We ran harmonic transition-state theory on RPBE//rev-vdW-DF2 on chd(ads) → cyclo[CH₂CHCHCHCHCH](ads) + H(ads) on Cl-precovered Ru(0001) (5.9 Cl per nm²) (1.02 nm² cell, chd: 1,3-cyclohexadiene) (remark: any barrier to entering the layer is left out) and found that its log10 of the reaction probability per collision from the gas (300 °C, if the layer doesn't block it) is -16.7.

When the reaction HCOOH* → CHOH* + O* on Rh(211) precovered with 1.7 acac per nm² (1.78 nm² cell, acac: acetylacetonate) is calculated with harmonic transition-state theory on optB88-vdW//rev-vdW-DF2 (remark: the same calculation in rev-vdW-DF2 missed its lab check on clean surfaces' barriers; any barrier to entering the layer is left out), the log10 of the reaction probability per collision from the gas (300 °C, if the layer doesn't block it) is -4.5.

We ran harmonic transition-state theory on r2SCAN+rVV10//rev-vdW-DF2 on H abstraction, Mo((CH₃)₃CN)2(N(CH₃)₂)2(ads) → Mo(CH₃C(CH₂)(CH₃)N)((CH₃)₃CN)(N(CH₃)₂)2(ads) + H(ads), on Mo(321) with 7.8 O atoms/nm² preadsorbed (1.67 nm² surface supercell) (remark: the same calculation in rev-vdW-DF2 missed its lab check on clean surfaces' barriers; the layer rearranges into a higher form than its reference, and a lower one may exist; may be too fast, as any rise to the separated fragments isn't counted) and found that its log10 of the reaction probability per collision from the gas (300 °C, if the layer doesn't block it) is 0.0.

When Ir(hfac)(CO)₂* → Ir(hfac)(CO)* + CO* on Ir(111) at 7.4 Si per nm² precoverage (1.61 nm² cell, hfac: hexafluoroacetylacetonate) is calculated with harmonic transition-state theory on r2SCAN+rVV10//rev-vdW-DF2 (remark: the same calculation in rev-vdW-DF2 missed its lab check on clean surfaces' barriers; the barrier may be too high, as the path starts above the reactants' lowest state; may be too fast, as any rise to the separated fragments isn't counted), the log10 of the reaction probability per collision from the gas (300 °C) is 0.0.